DFT results

formula & symmetry & system & method & remark & result \\
\hline
FeNi2 & P-3m1 & - & WC & - & density of states N(E) averaged over approximately EF ± 0.2 eV 0.861 states/eV per atom; avg. Fermi velocity vF 3.604 10⁵ m/s; spin polarization P close to the Fermi level -57.52 %; largest local spin magnetic moment μ_spin 2.493 μB \\
Rh3Al & Pmmn & - & OFR2 & - & density of states N(E) averaged over approximately EF ± 0.2 eV 0.870 states/eV per atom \\
PdNiIn2Bi & P3m1 & (10-10)-plane biaxial strain: +0.75% & r²SCAN & - & density of states N(E) averaged over approximately EF ± 0.2 eV 0.482 states/eV per atom; average in-plane stress (tensile positive) 0.535 GPa \\
D022 NbNi3 & - & uniaxial strain ε = -2% along [001] & r²SCAN & - & density of states N(E) averaged over approximately EF ± 0.2 eV 0.401 states/eV per atom; avg. Fermi velocity vF 4.218 10⁵ m/s; E_strain 3.321 meV per atom; stress along the uniaxial loading direction (positive for tension) -4.113 GPa \\
Ag4Al3 & I4mm & - & BEEF-vdW & doubtful & density of states N(E) averaged over approximately EF ± 0.2 eV 0.424 states/eV per atom \\
Ti2WAl2 & C2/m & -2.4% biaxial strain in the (001) plane & HSEsol & - & density of states N(E) averaged over approximately EF ± 0.2 eV 0.432 states/eV per atom; E_strain 18.58 meV per atom; average in-plane stress (tensile positive) -8.371 GPa \\
NpH2 & Fm-3m & +0.8% biaxial strain in the (001) plane & rVV10 & not the ground state & density of states N(E) averaged over approximately EF ± 0.2 eV 1.264 states/eV per atom; avg. Fermi velocity vF 1.413 10⁵ m/s; spin polarization P close to the Fermi level 70.35 %; largest local spin magnetic moment μ_spin 3.083 μB; E_strain 0.432 meV per atom; average in-plane stress (tensile positive) 0.616 GPa \\
A15 Zr3Au & Pm-3n & - & LAK & - & density of states N(E) averaged over approximately EF ± 0.2 eV 0.940 states/eV per atom \\
SrAu2 & P6/mmm & - & r²SCAN & - & density of states N(E) averaged over approximately EF ± 0.2 eV 0.294 states/eV per atom; avg. Fermi velocity vF 8.490 10⁵ m/s; VRH shear modulus G 18.28 GPa; modulus of elasticity (Hill average) 49.67 GPa; C11 112.2 GPa; C12 86.74 GPa \\
TiRh4Zn2Ge & P4/mmm & - & LDA & - & density of states N(E) averaged over approximately EF ± 0.2 eV 0.315 states/eV per atom \\
Al2Ge3 & Fmmm & - & PBEsol & - & density of states N(E) averaged over approximately EF ± 0.2 eV 0.455 states/eV per atom \\
La2Ni2Au3 & C2/m & - & r²SCAN & - & density of states N(E) averaged over approximately EF ± 0.2 eV 0.474 states/eV per atom \\